Simulation summary

With GGA-PBEsol, we obtain for SrGa2TiO6 (R32) (on the lattice of SrAl2TiO6) (remark: doubtful) a hole mass (harmonic mean over directions) of 1.755 m_e.

Calculations on YAl3O6 (R-3) with GGA-PBEsol (remark: doubtful) yield a hole mass (harmonic mean over directions) of 1.219 m_e.